[r²SCAN] amorphous gallium zinc oxide with an atomic Ga:Zn ratio of 5:1, O atom (bonded to 2 Ga and 1 Zn; 3.62 Å from the defect) at an O vacancy (charge 0; the missing O was bonded to 3 Ga; nearest metals Ga at 1.6 Å, Ga at 1.6 Å, Ga at 2.9 Å, Zn at 3.7 Å and Ga at 3.7 Å) (remark: not checked against measurements; a learned potential made the glass; with the core hole its sign may differ): initial-state ΔBE(O 1s) vs. the O mean in the defect-free film = -0.36 eV, initial-state chemical shift of the O 1s XPS binding energy from the same atom's defect-free value = -0.17 eV
[a mean-field microkinetic model on rev-vdW-DF2 (worse than guessing on published processes)] W deposition on an W(110) substrate by thermal ALD with sequential exposures to WCl5 and then Si2H6, doses: 10 Pa for 2 s then 100 Pa for 10 s, with 5 s purges (remark: this model missed its lab check; some by-products' volatility is assumed; no growth of W; that may be false, as this functional puts deposition too far uphill; a gap in growth may be false, as a full layer can jam in the model): net number of W atoms deposited per unit area per cycle at 200 °C = 0.0071 atoms/nm²
[HSE] interstitial Ga near the a-Al2O3/a-InGa3Zn2O8 interface, 1.8 Å into the amorphous InGa3Zn2O8 from interface 1, bonded to 4 O at charge +3, bonded to 3 O + 1 Zn at charge +1 (remark: one site in one model; the glass itself may hold the carrier; includes a wider rearrangement of the stack; not converged with the cell's size; an unsure charge correction; its depth differs with its charge; this method missed its lab check): thermodynamic transition level ε(+3/+1) relative to the valence band maximum of amorphous InGa3Zn2O8 = 2.83 eV, thermodynamic transition level (+3/+1), energy below the conduction band minimum of amorphous InGa3Zn2O8 = 0.03 eV, thermodynamic transition level ε(+3/+1) relative to the valence band maximum of amorphous Al2O3 = 2.58 eV, thermodynamic transition level (+3/+1), energy below the conduction band minimum of amorphous Al2O3 = 2.86 eV
[LC-ωPBE-D3(BJ)/SMD//B3LYP-D4] breaking of the Hf-O bond of Hf(OSiH3)2(OH)-OSiH3 by water in aqueous solution (a model cluster for hafnium silicate), 3 further explicit waters, in pure water, hydrolysis (remark: this method missed its lab check; the metal has fewer neighbors than in many solids, so may react far more easily than its film; the metal may hold too few waters; ωB97M-V's barriers on metals are below measured ones; forms with a further bridge, which can be much lower, were left out): free energy of activation ΔG_act (25 °C, max. rise from reactants or any prior minimum) = 56.2 kJ/mol, lg(k/s⁻¹) per bond from Eyring theory in pure H2O at 25 °C = 3.0